First-principles data

At the r2SCAN level, 1.4×10²¹ cm⁻³ Be-doped InAlP2 (P-4m2 host, In-site dopant fraction 12.5%) (neutral dopants periodically arranged in the ordered alloy, cell fixed to the undoped r2SCAN one, site point group -42m) (remark: not checked against measurements) shows a mean nearest-neighbor distance of Be of 2.267 Å, a displacement of Be from the lattice site of 0.00 Å and a mean nearest-neighbor distance of the replaced atom in the undoped host of 2.538 Å.

At the r2SCAN level, cubic BN (F-43m) containing 5.3×10²¹ cm⁻³ substitutional Be on B sites (6.25% site fraction) (periodic dopant array, charge state q = 0, cell fixed to the undoped r2SCAN lattice, local symmetry -43m) (remark: not checked against measurements) shows a mean nearest-neighbor distance of Be of 1.650 Å, a displacement of Be from the lattice site of 0.00 Å and a mean nearest-neighbor distance of the replaced atom in the undoped host of 1.563 Å.